When the reaction Ru(tmm)(CO)3 → Ru(tmm)(CO)2* + CO (Ru(tmm)(CO)3 = tricarbonyl(trimethylenemethane)ruthenium) at a full inhibitor layer of benzotriazole (bound by benzotriazole + OH* → C6H4N3* + H2O; 2.1 per nm²) on amorphous SiO2 surface with an OH density of 4.1 nm⁻² (1.45 nm² of surface per supercell) is calculated with r2SCAN+rVV10 (remark: not checked against measurements; an unconfirmed saddle; one patch of a glass that a learned potential made; the slab has a lower form), the ΔE‡ relative to the separated reactants is 1.41 eV, the activation energy from the adsorbed state is 2.20 eV and the shift of the transition-state energy by the inhibitor, inhibited less uninhibited surface, each at its best site is 0.38 eV.